Simulation summary

Within GGA-PBE, a P substitutional on S (site 2 of 2) in ordered CaHf0.5Zr0.5S3 in R3, rhombohedral (substituted fraction x = 1/18) is found to have a unit-cell edge length a of 6.809 Å, a cell length c of 17.96 Å, a mean distance between the dopant and its 4 nearest neighbours of 2.837 Å and a ΔV/V (per-atom volumes) of 0.621 %.